formula & symmetry & functional & ΔE_mix vs. Fm-3m TaC and Fm-3m NbC [meV atom⁻¹] \\
\hline
TaNbC2 & P4/mmm, no. 123 & r²SCAN & -2.756 \\